r2SCAN gives scandium zirconium germanide (Sc2Zr3Ge4) (Pnma, No. 62) a D_calc of 6.09 g/cm³, a decomposition energy ΔEd (compound minus competing phases) of 30 meV/atom, a cohesive energy of 5.41 eV atom⁻¹ and a total density of states (TDOS) at EF of 0.55 per eV per atom.

r2SCAN predicts that Sc4GeS2 (Pnma, No. 62) has a D_calc of 3.96 g/cm³, a decomposition energy ΔEd (compound minus competing phases) of 25 meV/atom, a cohesive energy of 5.24 eV atom⁻¹ and a total density of states (TDOS) at EF of 0.54 per eV per atom.

r2SCAN predicts that Al3BN4 (Cm, No. 8) has a D_calc of 3.30 g/cm³, a decomposition energy ΔEd (compound minus competing phases) of 259 meV/atom and a cohesive energy of 5.82 eV atom⁻¹.

r2SCAN+rVV10 gives silver chloride (Ag5Cl7) (P-1, No. 2) a D_calc of 5.06 g/cm³, a decomposition energy ΔEd (compound minus competing phases) of 5 meV/atom, a cohesive energy of 2.73 eV atom⁻¹ and a total density of states (TDOS) at EF of 0.31 per eV per atom.

r2SCAN predicts that yttrium silicide (YSi3) (I4/mmm, No. 139) has a D_calc of 4.07 g/cm³, a decomposition energy ΔEd (compound minus competing phases) of 161 meV/atom, a cohesive energy of 4.85 eV atom⁻¹ and a total density of states (TDOS) at EF of 0.34 per eV per atom.

r2SCAN predicts that Li2ZnSe2 (P3m1) has a D_calc of 4.12 g/cm³ and a decomposition energy ΔEd (compound minus competing phases) of 37 meV/atom.

r2SCAN gives the Nb-Ni-Cu compound NbNi5Cu2 (I4/mmm, No. 139) a D_calc of 9.19 g/cm³, a decomposition energy ΔEd (compound minus competing phases) of 200 meV/atom, a cohesive energy of 4.61 eV atom⁻¹ and a total density of states (TDOS) at EF of 0.72 per eV per atom.

PBEsol gives the Co-Ni compound Co3Ni8 (C2/m, No. 12) a D_calc of 9.39 g/cm³, a decomposition energy ΔEd (compound minus competing phases) of 11 meV/atom and a total density of states (TDOS) at EF of 1.22 per eV per atom.

HSE06 gives CaFe2O4-type BaDy2S4 a D_calc of 5.46 g/cm³ and a decomposition energy ΔEd (compound minus competing phases) of -63 meV/atom. Experiment gives it a density of 5.46 g/cm³ (CaFe2O4 type, pycnometry).

r2SCAN+U predicts that ZnFeGe2O6 (C2/c, No. 15) has a D_calc of 5.32 g/cm³ and a decomposition energy ΔEd (compound minus competing phases) of 26 meV/atom.

r2SCAN gives Ag2In2GeS6 (Cc, No. 9) a D_calc of 4.54 g/cm³, a decomposition energy ΔEd (compound minus competing phases) of 0 meV/atom and a cohesive energy of 3.45 eV atom⁻¹. Measurements on Ag2In2GeS6 (Cc) find a density of 4.6604 g/cm³ (monoclinic, calculated from X-ray cell, X-ray diffraction).

r2SCAN gives zirconium gallium carbide (Zr4GaC3) (P6_3/mmc, No. 194) a D_calc of 6.48 g/cm³, a decomposition energy ΔEd (compound minus competing phases) of -3 meV/atom, a cohesive energy of 7.00 eV atom⁻¹ and a total density of states (TDOS) at EF of 0.18 per eV per atom.

r2SCAN+rVV10 predicts that holmium mercury sulfide (Ho6HgS4) (Cmcm, No. 63) has a D_calc of 8.86 g/cm³, a decomposition energy ΔEd (compound minus competing phases) of -10 meV/atom and a total density of states (TDOS) at EF of 0.48 per eV per atom.

r2SCAN+rVV10 predicts that AgAl3As2Te2 (P-4m2) has a D_calc of 4.69 g/cm³, a decomposition energy ΔEd (compound minus competing phases) of 32 meV/atom and a cohesive energy of 3.66 eV atom⁻¹.

r2SCAN+rVV10 gives rubidium scandium fluoride (RbScF4) (Pmmn, No. 59) a D_calc of 3.54 g/cm³, a decomposition energy ΔEd (compound minus competing phases) of 28 meV/atom and a cohesive energy of 5.33 eV atom⁻¹.

r2SCAN+rVV10 predicts that magnesium niobium oxide (Mg4Nb6O19) (I23, No. 197) has a D_calc of 4.69 g/cm³, a decomposition energy ΔEd (compound minus competing phases) of 221 meV/atom and a cohesive energy of 6.32 eV atom⁻¹.

r2SCAN gives the Sr-Ag-Sn compound SrAg6Sn2 (P4/mmm, No. 123) a D_calc of 8.13 g/cm³, a decomposition energy ΔEd (compound minus competing phases) of 37 meV/atom, a cohesive energy of 3.01 eV atom⁻¹ and a total density of states (TDOS) at EF of 0.27 per eV per atom.

r2SCAN predicts that Li2ZrWO6 (R3) has a D_calc of 5.96 g/cm³, a decomposition energy ΔEd (compound minus competing phases) of 48 meV/atom and a cohesive energy of 6.16 eV atom⁻¹.

vdW-DF3-opt2 gives tantalum palladium sulfide (Ta2PdS6) (C2/m, No. 12) a D_calc of 6.35 g/cm³, a decomposition energy ΔEd (compound minus competing phases) of -22 meV/atom and a total density of states (TDOS) at EF of 0.14 per eV per atom.

r2SCAN predicts that TiAu2 (I4/mmm) has a D_calc of 14.48 g/cm³, a decomposition energy ΔEd (compound minus competing phases) of -61 meV/atom, a cohesive energy of 4.30 eV atom⁻¹ and a total density of states (TDOS) at EF of 0.41 per eV per atom.

r2SCAN predicts that rock-salt ZrB (Fm-3m) has a D_calc of 5.72 g/cm³, a cohesive energy of 6.38 eV atom⁻¹ and a total density of states (TDOS) at EF of 0.552 per eV per atom. As measured, it has a density of 6.5 g/cm³ (NaCl type).

r2SCAN predicts that KSrLaWO6 (P4_2/nnm, No. 134) has a D_calc of 5.98 g/cm³, a decomposition energy ΔEd (compound minus competing phases) of 56 meV/atom and a cohesive energy of 6.04 eV atom⁻¹.

r2SCAN predicts that stillwellite-type strontium borophosphate has a D_calc of 3.75 g/cm³, a decomposition energy ΔEd (compound minus competing phases) of -25 meV/atom and a cohesive energy of 6.10 eV atom⁻¹. In experiments on it, the density is 3.77 g/cm³ (trigonal, experimental density).

r2SCAN gives lead zirconium oxide (PbZrO4) (P2/c, No. 13) a D_calc of 7.64 g/cm³, a decomposition energy ΔEd (compound minus competing phases) of 35 meV/atom and a cohesive energy of 5.63 eV atom⁻¹.

r2SCAN predicts that praseodymium gallium carbide (PrGaC) (C2/m, No. 12) has a D_calc of 6.27 g/cm³, a decomposition energy ΔEd (compound minus competing phases) of -5 meV/atom and a total density of states (TDOS) at EF of 0.16 per eV per atom.

r2SCAN gives calcium aluminum germanide (CaAl2Ge2) (P-3m1, No. 164) a D_calc of 3.69 g/cm³, a decomposition energy ΔEd (compound minus competing phases) of -118 meV/atom, a cohesive energy of 3.89 eV atom⁻¹ and a total density of states (TDOS) at EF of 0.05 per eV per atom.

r2SCAN predicts that niobium cobalt silicide (NbCoSi) (Pnma, No. 62) has a D_calc of 7.56 g/cm³, a decomposition energy ΔEd (compound minus competing phases) of -91 meV/atom, a cohesive energy of 5.95 eV atom⁻¹ and a total density of states (TDOS) at EF of 0.25 per eV per atom.

r2SCAN gives vanadium boride (V3B4) (Immm, No. 71) a D_calc of 5.51 g/cm³, a decomposition energy ΔEd (compound minus competing phases) of 6 meV/atom, a cohesive energy of 6.39 eV atom⁻¹ and a total density of states (TDOS) at EF of 0.38 per eV per atom. In experiments on it, the density is 5.46 g/cm³ (X-ray).

r2SCAN+rVV10 gives ordered Ga0.2Al0.8Sb (Imm2, No. 44) a D_calc of 4.50 g/cm³, a decomposition energy ΔEd (compound minus competing phases) of 1 meV/atom and a cohesive energy of 3.43 eV atom⁻¹.

r2SCAN+rVV10 gives scheelite zirconium orthogermanate a D_calc of 6.06 g/cm³, a decomposition energy ΔEd (compound minus competing phases) of -15 meV/atom and a cohesive energy of 6.45 eV atom⁻¹.

r2SCAN predicts that the Re-Os compound Re3Os13 (Amm2, No. 38) has a D_calc of 22.18 g/cm³, a decomposition energy ΔEd (compound minus competing phases) of 181 meV/atom, a cohesive energy of 7.90 eV atom⁻¹ and a total density of states (TDOS) at EF of 0.82 per eV per atom.

r2SCAN predicts that tantalum niobium vanadium telluride (TaNb2VTe8) (R3m, No. 160) has a D_calc of 6.95 g/cm³, a decomposition energy ΔEd (compound minus competing phases) of 38 meV/atom, a cohesive energy of 4.11 eV atom⁻¹ and a total density of states (TDOS) at EF of 0.28 per eV per atom.